First-principles data

Crystal & Symmetry & Theory & Result \\
\hline
Tm2Ni4InGa & Pmm2 & GGA-PBEsol & D$_{calc}$ 9.82 g/cm3; total DOS at the Fermi energy 0.57 per eV per atom \\
PbSbF$_{9}$ & No. 15 & optB86b-vdW & D$_{calc}$ 5.22 g/cm3 \\